Formula; Space group; Case; Method; V/N [Å^3/atom]
N3 Nb2 Ta1; P6̄m2, No. 187; under biaxial strain of +2.25% in the (0001) plane; DFT-PBEsol; 11.0